| crystal | space group | case | functional | strain normal to the (0001) plane [%] |
|---|---|---|---|---|
| Ga₂B₂P₃Sb | R3m | +4.5% (0001) biaxial strain | hybrid DFT (HSE06) | -1.426 |